With r²SCAN+rVV10, we obtain for SrN2O6 (100)/germanium monosulfide (001) a work of separation of 0.19 J/m², a shortest distance across of 2.92 Å and an interface dipole of 0.43 eV.